According to r2SCAN meta-GGA, tetragonal HoBeSi (space group I4<sub>1</sub>md) (remark: 4f moments left out) has a net magnetization of 0.00 Bohr magnetons per atom. At the r2SCAN meta-GGA level, CsPdPtGe2 (space group I-4m2) shows a net magnetization of 0.00 Bohr magnetons per atom.